Calculated properties

r2SCAN+rVV10 predicts that a parallel bilayer of boron phosphide on WS2 with its upper layer shifted 1/6 of the cell's long diagonal from AbA Ab stacking (sites lettered from the bottom, anions in capitals, strained to a common lattice, AbA Bc is at 1/3) (remark: not checked against measurements) has an energy relative to AbA Bc stacking of 28.27 meV per unit cell, an interlayer spacing d (between the facing atomic planes) of 3.580 Å and a dipole potential step (upper vacuum relative to lower vacuum) of 94.8 mV.